reaction Rh(C2H4)2(acac)* → Rh(CH3C(O)CHC(CH2)O)(C2H4)2* + H* on Rh(111) precovered with 23.5 B per nm², 1.57 nm² cell, acac: acetylacetonate / harmonic transition-state theory on optB88-vdW//rev-vdW-DF2 (remark: the same calculation in rev-vdW-DF2 missed its lab check on clean surfaces' barriers; the surface itself rearranges; the layer rearranges into a lower form than its reference; the layer has a lower arrangement that the search missed; the search may have missed a lower arrangement of the layer) / log10 of the backward rate constant in s⁻¹ (300 °C, per site at unit coverages): -13.5